Simulation summary

compound & symmetry & case & theory & surface energy per unit area [J m-2] \\
\hline
Rh2Pt5 & C2/m & (100) surface, 8.6 Å film & DFT-r2SCAN & 2.3 \\